DFT results

In the lab, SiC (cubic, F-43m) shows a smallest direct gap of 6.0 eV (300 K). evGW0@r²SCAN gives 8H-silicon carbide a calculated smallest direct gap of 3.909 eV and a median energy of the optical transitions of 8.671 eV.

HSE06 gives NaAu3ZrTe4 (P-42m) ((100)-plane biaxial strain: -2.4%) a calculated smallest direct gap of 1.479 eV, a hole mass (harmonic mean over directions) of 0.535 m_e, an energy relative to the unstrained cell of 7.160 meV/atom and a mean in-plane stress, positive in tension of -1.583 GPa.

r2SCAN gives Rb3SiTe3 (C2/m) a calculated smallest direct gap of 2.384 eV.

HSE06 gives Cs2NaCoC6N6 (Fm-3m) (+3.6% biaxial strain in the (001) plane) a calculated smallest direct gap of 6.754 eV, an energy relative to the unstrained cell of 7.074 meV/atom and a mean in-plane stress, positive in tension of 1.401 GPa.

When unstrained BaCu2S2 (α, Pnma) is measured, the band gap is 2.3 eV. PBE0 gives β-BaCu2S2 (-0.75% [110] uniaxial strain) a calculated smallest direct gap of 1.608 eV.

r2SCAN gives LiAgC2 (P-6m2) ((0001)-plane biaxial strain: -3%) a calculated smallest direct gap of 2.259 eV.

HSE06 predicts that ordered In0.8Ga0.2P0.6As0.4 (Cm) has a calculated smallest direct gap of 1.146 eV.

Experimentally, La2O3 (C-form, Ia-3) has an optical gap of 5.6 eV (film, onset of strong absorption, UV absorption edge). PBE0@PBE predicts that hexagonal lanthanum oxide (P-3m1) ((11-20)-plane biaxial strain: -1%) has a calculated smallest direct gap of 6.526 eV.

GW (G0W0@HSE06) gives Ga2Se2Te (I4_1md) ((001)-plane biaxial strain: +0.75%) a calculated smallest direct gap of 3.256 eV.

In experiments on unstrained LaAlO3 (perovskite, R-3c), the band gap is 5.6 eV. LDA predicts that cubic LaAlO3 (Pm-3m) (-2% biaxial strain in the (001) plane) has a calculated smallest direct gap of 3.282 eV.

PBEsol predicts that Cs2KSnOF5 (I4mm) (-0.8% [110] uniaxial strain) has a calculated smallest direct gap of 2.976 eV.

MN12-SX gives 2H delafossite copper aluminum oxide (+6.75% [1-100]/[0001] shear strain) a calculated smallest direct gap of 4.082 eV.